At the WC level, Sn₃Rh₅ (Cmmm) (remark: doubtful: it includes the strain energy of another functional's geometry) shows a formation energy per atom of -0.4 eV/atom.